DFT results

We ran PET-MAD-S 1.6 (machine-learned potential) on trigonal Mo2ZrN3 [P-3m1] ((0001)-plane biaxial strain: -1%) and found that its energy relative to the unstrained cell is 4.022 meV/atom and its mean in-plane stress, positive in tension is -6.112 GPa.
We ran PET-OMAD-S (machine-learned potential) on Hf2Zr3Se10 [C2/m] (+0.75% uniaxial strain along [010]) and found that its energy relative to the unstrained cell is 0.481 meV/atom and its uniaxial stress, positive in tension is 1.005 GPa.
We ran LDA on SiO2 [P6222] (+1% biaxial strain in the (10-10) plane) and found that its energy relative to the unstrained cell is 1.570 meV/atom and its mean in-plane stress, positive in tension is 1.881 GPa.
We ran r²SCAN+D3(BJ) on rock-salt AgCl [Fm-3m] (+1% biaxial strain in the (001) plane) and found that its energy relative to the unstrained cell is 0.811 meV/atom and its mean in-plane stress, positive in tension is 0.701 GPa.
When gamma-nitrate of potash (uniaxial ε_[1-100] = +3%, ε⊥ = 0) is calculated with LDA (remark: doubtful: it relaxed to a cell whose proportions differ from the given one's by over 8%), the energy relative to the unstrained cell is 2.368 meV/atom and the uniaxial stress, positive in tension is 1.815 GPa.
We ran CHGNet 0.3.0 (machine-learned potential) on Hg2CuTi-type Mn2CoGe (+1% uniaxial strain parallel to [001]) and found that its energy relative to the unstrained cell is 0.026 meV/atom and its uniaxial stress, positive in tension is 0.053 GPa.
When monoclinic sodium bisulphate (NaHSO4) [P2_1/c] (+3.6% [100]/[010] shear strain) is calculated with r²SCAN, the energy relative to the unstrained cell is 1.152 meV/atom and the shear stress is 0.883 GPa.
When tetragonal NiSi3P4 [I-42m] (+1.5% uniaxial strain parallel to [110]) is calculated with LDA, the energy relative to the unstrained cell is 1.913 meV/atom and the uniaxial stress, positive in tension is 2.420 GPa.
When orthorhombic ordered Si0.5Ge0.5O2 [Cmmm] (-2.25% equibiaxial strain in (001), other strain components zero) is calculated with PET-MAD-S 1.6+D3(BJ) (machine-learned potential), the energy relative to the unstrained cell is 16.77 meV/atom and the mean in-plane stress, positive in tension is -15.06 GPa.
When Fe [I4/mmm] (+0.8% uniaxial strain along [100]) is calculated with MEAM (force field) (remark: doubtful), the energy relative to the unstrained cell is 0.236 meV/atom and the uniaxial stress, positive in tension is 0.748 GPa.
When rhombohedral Mg2TiSiO6 [R3] ((10-10)-plane biaxial strain: +0.8%) is calculated with PET-MAD-S 1.6 (machine-learned potential), the energy relative to the unstrained cell is 1.414 meV/atom and the mean in-plane stress, positive in tension is 2.887 GPa.
We ran SevenNet-l3i5 (machine-learned potential) on Ta2O5 [Pbam] (-1% biaxial strain in the (001) plane) and found that its energy relative to the unstrained cell is 0.060 meV/atom and its mean in-plane stress, positive in tension is -0.058 GPa.
When orthorhombic Pb2BiNbO6 [Amm2] (-3% equibiaxial strain in (010), other strain components zero) is calculated with MACE-MPA-0 (machine-learned potential), the energy relative to the unstrained cell is 13.57 meV/atom and the mean in-plane stress, positive in tension is -4.411 GPa.
When a 2D form of ordered MoS0.5Se1.5 (+2% in-plane uniaxial strain perpendicular to the shortest lattice vector, other dimensions fixed) is calculated with PBE+rVV10L, the energy relative to the unstrained cell is 4.243 meV/atom and the uniaxial stress, positive in tension is 2.212 N/m.
We ran rigid-ion Morse (force field) on MgScAlO4 [R3m] (+1% biaxial strain in the (0001) plane) and found that its energy relative to the unstrained cell is 1.888 meV/atom and its mean in-plane stress, positive in tension is 2.772 GPa.
We ran r²SCAN on monoclinic TiSn3S4Se4 [C2/m] (+1.2% uniaxial strain parallel to [001]) and found that its energy relative to the unstrained cell is 0.803 meV/atom and its uniaxial stress, positive in tension is 0.932 GPa.
We ran PBEsol on orthorhombic Pd3Nb2Se8 [Pbam] (+2% equibiaxial strain in (001), other strain components zero) and found that its energy relative to the unstrained cell is 1.995 meV/atom and its mean in-plane stress, positive in tension is 0.780 GPa.
When trigonal ordered Si0.5Ge0.5 [P3m1] (uniaxial ε_[11-20] = +3.6%, ε⊥ = 0) is calculated with PET-OMat-S (machine-learned potential), the energy relative to the unstrained cell is 12.03 meV/atom and the uniaxial stress, positive in tension is 4.704 GPa.
When weberite-type Y3TaO7 [C222_1] (+2.25% [010]/[001] shear strain) is calculated with PET-MAD-S 1.6 (machine-learned potential), the energy relative to the unstrained cell is 2.079 meV/atom and the shear stress is 2.240 GPa.
When YScSi2O7 [C2] (+1.6% biaxial strain in the (100) plane) is calculated with PBEsol, the energy relative to the unstrained cell is 3.609 meV/atom and the mean in-plane stress, positive in tension is 3.132 GPa.
We ran PET-OMAD-S (machine-learned potential) on rhombohedral zinc tin trioxide (ZnSnO3) [R3c] ((0001)-plane biaxial strain: -1.2%) and found that its energy relative to the unstrained cell is 3.296 meV/atom and its mean in-plane stress, positive in tension is -3.933 GPa.
When tetragonal ordered ZnSe0.8Te0.2 [I-4m2] ((100)-plane biaxial strain: +2%) is calculated with Stillinger-Weber (force field), the energy relative to the unstrained cell is 7.450 meV/atom and the mean in-plane stress, positive in tension is 2.434 GPa.
When orthorhombic Fe3Co2Ni [Cmmm] (-0.5% uniaxial strain parallel to [010]) is calculated with EAM (force field) (remark: doubtful: it relaxed to a cell whose proportions differ from the given one's by over 8%), the energy relative to the unstrained cell is 0.126 meV/atom and the uniaxial stress, positive in tension is -0.707 GPa.
When monoclinic HfZrTi2O8 [Pm] (+1.6% equibiaxial strain in (001), other strain components zero) is calculated with SevenNet-l3i5 (machine-learned potential), the energy relative to the unstrained cell is 7.611 meV/atom and the mean in-plane stress, positive in tension is 3.824 GPa.
We ran PET-MAD-S 1.6 (machine-learned potential) on trigonal AuCuSn2 [P-3m1] ((0001)-plane biaxial strain: +0.8%) and found that its energy relative to the unstrained cell is 1.150 meV/atom and its mean in-plane stress, positive in tension is 1.109 GPa.
We ran PET-MAD-S 1.6 (machine-learned potential) on rhombohedral TaNbV3Mn [R3m] ((0001)-plane biaxial strain: +1%) and found that its energy relative to the unstrained cell is 2.759 meV/atom and its mean in-plane stress, positive in tension is 3.101 GPa.
We ran PET-OMat-S (machine-learned potential) on NiSi2 [Fm-3m] (+3.6% uniaxial strain along [001], other dimensions held) and found that its energy relative to the unstrained cell is 9.548 meV/atom and its uniaxial stress, positive in tension is 6.148 GPa.
We ran PET-OMat-S (machine-learned potential) on Na2NiCl4 [I41/amd] (+4.5% biaxial strain in the (001) plane, other dimensions held) and found that its energy relative to the unstrained cell is 16.38 meV/atom and its mean in-plane stress, positive in tension is 2.116 GPa.
When rhombohedral ScBiMn2O6 [R3] (+1.2% uniaxial strain parallel to [0001]) is calculated with MACE-MPA-0 (machine-learned potential), the energy relative to the unstrained cell is 0.779 meV/atom and the uniaxial stress, positive in tension is 1.707 GPa.
We ran LDA on AgF [Pm-3m] (+1% biaxial strain in the (001) plane) and found that its energy relative to the unstrained cell is 1.056 meV/atom and its mean in-plane stress, positive in tension is 1.302 GPa.
When monoclinic ordered MoSe0.75Te1.25 [Pm] ((001)-plane biaxial strain: -1%) is calculated with rev-vdW-DF2, the energy relative to the unstrained cell is 2.680 meV/atom and the mean in-plane stress, positive in tension is -1.764 GPa.
We ran PET-OMat-S (machine-learned potential) on trigonal V3W4N7 [P3m1] (-1.6% uniaxial strain parallel to [0001]) and found that its energy relative to the unstrained cell is 4.480 meV/atom and its uniaxial stress, positive in tension is -9.423 GPa.